| crystal | functional | shortest C-Mo distance (adsorbate C, surface Mo) [angstrom] | shortest O-Mo distance (adsorbate O, surface Mo) [angstrom] | C–H bond distance in the adsorbate [angstrom] | internal C-C bond length of the adsorbate [angstrom] | C–O bond distance in the adsorbate [angstrom] |
|---|---|---|---|---|---|---|
| CHCO on the (321) surface of molybdenum | rev-vdW-DF2 | 2.16 | 2.02 | 1.10 | 1.44 | 1.36 |